With rev-vdW-DF2, we obtain for a sodium-for-hafnium substitution in hafnium pentatelluride (HfTe5) in Cmcm (1 of 6 replaced) a substitution energy of 2.5 eV.
Calculations on Ge substituting for Si (site 1 of 2) in MgCdSi2P4 in I-4 (1 in 8) with HSE06 (remark: doubtful: it includes the strain energy of another functional's geometry) yield a substitution energy of 0.5 eV.
With vdW-DF, we obtain for a bismuth-for-phosphorus substitution (6-fold site) in tungsten diphosphide (WP2) in C2/m (1 of 24 replaced) (remark: doubtful: it includes the strain energy of another functional's geometry) a substitution energy of 3.3 eV.
With SevenNet-0 (machine-learned potential), we obtain for Al substituting for Zn (6-fold site) in Cu2ZnO4 in R3m (1 in 4) a substitution energy of -5.1 eV.
Calculations on a lead-for-magnesium substitution in ZnAu3Sc2Mg2 in P-4m2 (1 of 8 replaced) with OFR2 (remark: doubtful: it includes the strain energy of another functional's geometry) yield a substitution energy of 0.8 eV.
Calculations on W substituting for I (site 2 of 4) in NaAuI4O12 in P1 (1 in 8) with PBEsol (remark: doubtful: two programs disagree under PBEsol) yield a substitution energy of -5.0 eV.
Calculations on a tantalum-for-zirconium substitution in Zn3Zr3N in Fd-3m (1 of 12 replaced) with PBEsol yield a substitution energy of 0.8 eV.
Calculations on a bismuth-for-lead substitution (site 4 of 4) in SnPb4S3Se2 in Imm2 (1 of 12 replaced) with LDA yield a substitution energy of 0.8 eV.
Calculations on a platinum-for-gold substitution (site 2 of 3) in Au6Si in P4/mmm (1 of 24 replaced) with LDA (remark: doubtful: it includes the strain energy of another functional's geometry) yield a substitution energy of 0.3 eV.
With LDA, we obtain for a ruthenium-for-niobium substitution in Nb4O5 in P42/nmc (1 of 16 replaced) (remark: doubtful: it includes the strain energy of another functional's geometry) a substitution energy of 3.6 eV.
Calculations on a sulfur-for-oxygen substitution in PdSc3O in Cmcm (1 of 6 replaced) with r2SCAN+rVV10 yield a substitution energy of 2.8 eV.
Calculations on an indium-for-copper substitution in L12 Cu3Au (1 of 24 replaced) with r2SCAN+rVV10+SOC (remark: doubtful: it includes the strain energy of another functional's geometry) yield a substitution energy of 0.1 eV.
With PBEsol, we obtain for a copper-for-vanadium substitution in orthorhombic divanadium pentoxide in Pmmn (1 of 8 replaced) a substitution energy of 10.2 eV.
Calculations on W substituting for Hf (8-fold site) in Hf5In3 in P63/mcm (1 in 20) with r²SCAN yield a substitution energy of 0.9 eV.
Calculations on a lithium-for-beryllium substitution in Sn2CdBeAs4 in I-42m (1 of 5 replaced) with MACE-MPA-0 (machine-learned potential) yield a substitution energy of -0.3 eV.
With r²SCAN, we obtain for a copper-for-nickel substitution in NiRh7 in Fm-3m (1 of 4 replaced) (remark: doubtful) a substitution energy of 0.2 eV.
With PBEsol, we obtain for a germanium-for-antimony substitution in Th3P4-type Th3Sb4 (1 of 16 replaced) a substitution energy of 0.7 eV.
Calculations on a platinum-for-aluminum substitution in AlTa3C2 MAX phase (1 of 8 replaced) with r²SCAN yield a substitution energy of 0.5 eV.
Calculations on P substituting for N in Zr3SnN in Cmcm (1 in 6) with HSE06 yield a substitution energy of 1.0 eV.
With SCAN+rVV10, we obtain for Al substituting for Co (6-fold site) in Ti4Co7Ge6 in Im-3m (1 in 14) (remark: doubtful: it includes the strain energy of another functional's geometry) a substitution energy of 2.9 eV.
With vdW-DF2, we obtain for a silver-for-tantalum substitution in B-ditantalum pentoxide (1 of 8 replaced) (remark: doubtful: it includes the strain energy of another functional's geometry) a substitution energy of 14.1 eV.
Calculations on a cadmium-for-copper substitution in CuAgYLa in P4mm (1 of 8 replaced) with r²SCAN yield a substitution energy of -0.3 eV.
Calculations on a calcium-for-potassium substitution (site 4 of 4) in potassium orthostannate (K4SnO4) in P-1 (1 of 16 replaced) with MACE-MPA-0 (machine-learned potential) yield a substitution energy of -2.1 eV.
With SevenNet-l3i5 (machine-learned potential), we obtain for Ba substituting for Nb in Ca2Nb2O7 in Fd-3m (1 in 8) a substitution energy of 6.7 eV.